Calculated properties

Task: estimate the revPBE result for CdSn3O4 (#221).
Answer: lowest zone-centre optic mode frequency (negative when imaginary) -287.3 cm-1

Task: estimate the PET-MAD-S 1.6 (machine-learned potential) result for hexagonal close-packed Zr.
Answer: lowest zone-centre optic mode frequency (negative when imaginary) 88.38 cm-1

Q: What does r²SCAN give for GeSi3 (#26) (+6.75% shear strain between [001] and [100])?
A: The lowest zone-centre optic mode frequency (negative when imaginary) is 82.02 cm-1.

Q: What does MACE-MPA-0 (machine-learned potential) give for LaHf2TaO8 (#82)?
A: The lowest zone-centre optic mode frequency (negative when imaginary) is 52.32 cm-1.

Task: estimate the MEAM (force field) result for TiAl (#187) (+3% biaxial strain in the (0001) plane, other dimensions held).
Answer: lowest zone-centre optic mode frequency (negative when imaginary) 226.6 cm-1

Task: estimate the SevenNet-0 (machine-learned potential) result for FeHI (#194) (remark: not the ground state; doubtful: it relaxed to a cell whose proportions differ from the given one's by over 8%).
Answer: lowest zone-centre optic mode frequency (negative when imaginary) 39.93 cm-1

Task: estimate the EAM (force field) result for Co2PtNi (#160).
Answer: lowest zone-centre optic mode frequency (negative when imaginary) 66.14 cm-1

Task: estimate the PBE+D3(BJ) result for cubic Li3Bi.
Answer: lowest zone-centre optic mode frequency (negative when imaginary) 198.3 cm-1